First-principles data

Compound & Theory & Shortest adsorbate-to-substrate C–Rh bond distance [Å] & r_max(C–C), adsorbate-internal bonds [Å] \\
\hline
CHCCHCHCHCCH/Rh(100) adsorption system & rev-vdW-DF2 & 2.03 & 1.47 \\